First-principles data

1. α-quartz silicon dioxide (space group P3_221, trigonal), arsenic-fluorine pair (As(Si)–F(i)), charge 0, atom: As with 4 O at 1.71 to 1.76 Å and 1 F at 1.77 Å, part of the defect: DFT-r2SCAN Bader charge of As (ground state) 2.88 e